Simulation summary

r2SCAN run on Si (Fd-3m) with Zn on 0.781% of the Si sites (3.9×10²⁰ cm⁻³), periodic array of neutral dopants, at the undoped r2SCAN lattice, site symmetry -43m (remark: not checked against measurements) finished: mean nearest-neighbor distance of Zn = 2.371 Å, displacement of Zn from the lattice site = 0.00 Å, mean nearest-neighbor distance of the replaced atom in the undoped host = 2.357 Å